DFT results

| Formula | Symmetry | Theory | Formation energy [eV/atom] |
|---|---|---|---|
| Nb3CP | Cmcm, #63 | r2SCAN | -0.83 |
| CaMgAl | Imma, #74 | PBEsol | -0.20 |
| CsZrI2F5 | P2/m | r²SCAN+rVV10 | -2.89 |
| Cs3InGa2S6 | C2/c | r²SCAN+rVV10 | -1.21 |